Within DFT-LDA, anatase TiO2 with 2 Y for Ti and 2 interstitial Li in 8 formula units (lowest arrangement found, stress-free, space group P-1, the ideal anatase cell's axes a ≤ b, single domain at 0 K and fixed strain) (remark: the same calculation in r2SCAN+rVV10 missed its lab check; the anatase cell is partly reconstructed) is found to have a lowest principal static k-value of 26.8, a second-largest principal static dielectric constant of 31.2 and a largest eigenvalue of the static dielectric tensor of 54.6. perovskite SrTiO3 with 1 La for Sr and 1 N for O in 8 formula units (lowest arrangement found, stress-free, space group C2, pseudocubic axes a ≤ b ≤ c, single domain at 0 K and fixed strain) was studied in DFT-LDA (remark: the same calculation in r2SCAN+rVV10 missed its lab check; functionals disagree on whether it's polar; the cell is polar, so this may be a frozen ferroelectric's response; omits the quantum motion that keeps real SrTiO3 non-polar), where its lowest principal static k-value equals 216, its second-largest principal static dielectric constant equals 242 and its largest eigenvalue of the static dielectric tensor equals 432. perovskite SrHfO3 with 1 Ta for Hf and 1 N for O in 8 formula units (lowest arrangement found, stress-free, space group P1, pseudocubic axes a ≤ b ≤ c, single domain at 0 K and fixed strain) was studied in DFT-LDA (remark: the same calculation in r2SCAN+rVV10 missed its lab check; the cell is polar, so this may be a frozen ferroelectric's response), where its lowest principal static k-value equals 28.0, its second-largest principal static dielectric constant equals 31.1 and its largest eigenvalue of the static dielectric tensor equals 34.0. Within DFT-LDA, Sr3Hf2O7 in the Ruddlesden-Popper structure ((001) film at 0% biaxial strain, space group Cmc21, the ideal Ruddlesden-Popper cell's axes a ≤ b, single domain at 0 K and fixed strain) (remark: not checked against measurements) is found to have a lowest principal static k-value of 17.0, a second-largest principal static dielectric constant of 23.0 and a largest eigenvalue of the static dielectric tensor of 29.7. anatase TiO2 with 2 Ba for Ti and 2 O vacancies in 8 formula units (lowest arrangement found, stress-free, space group P-1, the ideal anatase cell's axes a ≤ b, single domain at 0 K and fixed strain) was studied in DFT (PBEsol) (remark: the same calculation in r2SCAN+rVV10 missed its lab check; the anatase cell is probably only metastable), where its lowest principal static k-value equals 12.5, its second-largest principal static dielectric constant equals 17.8 and its largest eigenvalue of the static dielectric tensor equals 19.4. perovskite SrTiO3 with 1 Ba for Sr in 4 formula units ((001) film clamped to the lattice of SrRuO3, space group Pm, pseudocubic axes a ≤ b, single domain at 0 K and fixed strain) was studied in r2SCAN+rVV10 with PBEsol's Born charges and ε∞ (remark: this method missed its lab check; for one orientation of the dopants; the cell is polar, so this may be a frozen ferroelectric's response; omits the quantum motion that keeps real SrTiO3 non-polar), where its lowest principal static k-value equals 83.1, its second-largest principal static dielectric constant equals 950 and its largest eigenvalue of the static dielectric tensor equals 1340. rutile TiO2 with 2 Ga for Ti and 2 interstitial Li in 8 formula units (lowest arrangement found, stress-free, space group C2, the ideal rutile cell's axes a ≤ b, single domain at 0 K and fixed strain) was studied in DFT (PBEsol) (remark: the same calculation in r2SCAN+rVV10 missed its lab check; functionals give different forms of the rutile cell; undoped rutile TiO2 comes out much too soft), where its lowest principal static k-value equals 11.8, its second-largest principal static dielectric constant equals 37.8 and its largest eigenvalue of the static dielectric tensor equals 46.9. the 8-formula-unit CaTiO3 perovskite supercell with 2 La substituted for Ca and 2 Ga for Ti (one quasi-random cell, stress-free, space group Pm, pseudocubic axes a ≤ b ≤ c, single domain at 0 K and fixed strain) was studied in DFT-LDA (remark: the same calculation in r2SCAN+rVV10 missed its lab check; the perovskite cell's tilts and polarity may come from its cation order; functionals disagree over twofold along one direction; the cell is polar, so this may be a frozen ferroelectric's response; r2SCAN+rVV10 overestimates undoped CaTiO3's permittivity), where its lowest principal static k-value equals 61.2, its second-largest principal static dielectric constant equals 114 and its largest eigenvalue of the static dielectric tensor equals 136. perovskite SrTiO3 with 7 Hf for Ti in 8 formula units (one quasi-random cell, stress-free, space group P-1, pseudocubic axes a ≤ b ≤ c, single domain at 0 K and fixed strain) was studied in r2SCAN+rVV10 with PBEsol's Born charges and ε∞ (remark: this method missed its lab check; omits the quantum motion that keeps real SrTiO3 non-polar), where its lowest principal static k-value equals 37.8, its second-largest principal static dielectric constant equals 39.5 and its largest eigenvalue of the static dielectric tensor equals 49.2. MgO:Be (rock salt, 1 Be_Mg in 16 f.u.) ((111) film clamped to the lattice of TiN, space group Cm, pseudocubic axes a ≤ b ≤ c, single domain at 0 K and fixed strain) was studied in DFT-LDA (remark: the same calculation in r2SCAN+rVV10 missed its lab check; r2SCAN+rVV10 misses the rise in permittivity seen in real (Be,Mg)O films), where its lowest principal static k-value equals 9.80, its second-largest principal static dielectric constant equals 9.87 and its largest eigenvalue of the static dielectric tensor equals 10.5. Within r2SCAN+rVV10 with PBEsol's Born charges and ε∞, the perovskite polymorph of CdZrO3 (stress-free R3c reference state, axes a_pc ≤ b_pc ≤ c_pc, monodomain at 0 K, fixed-strain boundary conditions) (remark: not checked against measurements) is found to have a lowest principal static k-value of 24.3, a second-largest principal static dielectric constant of 24.3 and a largest eigenvalue of the static dielectric tensor of 32.6. Within DFT-LDA, anatase TiO2:Zn,Sb (1 Zn and 2 Sb at Ti sites, 8-formula-unit cell) (lowest-energy configuration in the search, zero-stress geometry, symmetry P2, a ≤ b along the parent anatase axes, single-domain crystal at constant strain, 0 K) (remark: the same calculation in r2SCAN+rVV10 missed its lab check) is found to have a lowest principal static k-value of 18.8, a second-largest principal static dielectric constant of 25.1 and a largest eigenvalue of the static dielectric tensor of 30.2. a rutile (TiO2)_16 cell with Mg occupying 1 of the Ti sites and 1 of the interstitial sites (lowest-energy configuration found, relaxed at zero stress, space group Cm, ideal rutile axes a ≤ b, single domain, clamped, 0 K) was studied in r2SCAN+rVV10 with PBEsol's Born charges and ε∞ (remark: this method missed its lab check; the rutile cell can't hold a distortion that may lower it; undoped rutile TiO2 comes out much too soft), where its lowest principal static k-value equals 49.4, its second-largest principal static dielectric constant equals 74.9 and its largest eigenvalue of the static dielectric tensor equals 83.5. Within DFT-LDA, MgO:Be (rock salt, 4 Be_Mg in 16 f.u.) (one quasi-random cell, (001) film at +1% biaxial strain, space group P1, pseudocubic axes a ≤ b, single domain at 0 K and fixed strain) (remark: the same calculation in r2SCAN+rVV10 missed its lab check; r2SCAN+rVV10 misses the rise in permittivity seen in real (Be,Mg)O films) is found to have a lowest principal static k-value of 8.75, a second-largest principal static dielectric constant of 9.43 and a largest eigenvalue of the static dielectric tensor of 11.6. Ca3Zr2O7 in the Ruddlesden-Popper structure ((001) film at +2% biaxial strain, space group Cmc21, the ideal Ruddlesden-Popper cell's axes a ≤ b, single domain at 0 K and fixed strain) was studied in DFT (PBEsol) (remark: not checked against measurements; the cell is polar, so this may be a frozen ferroelectric's response), where its lowest principal static k-value equals 21.3, its second-largest principal static dielectric constant equals 35.6 and its largest eigenvalue of the static dielectric tensor equals 37.6. Within DFT (PBEsol), an anatase cell of 8 TiO2 units in which aluminum replaces 2 of the titanium atoms and 1 oxygen atom is missing (minimum-energy configuration among those examined, no residual stress, sp. gr. P-1, anatase parent-cell axes (a ≤ b), monodomain at constant strain and 0 K) (remark: the same calculation in r2SCAN+rVV10 missed its lab check; the anatase cell is partly reconstructed; a lower form of the anatase cell exists) is found to have a lowest principal static k-value of 14.4, a second-largest principal static dielectric constant of 19.8 and a largest eigenvalue of the static dielectric tensor of 24.2.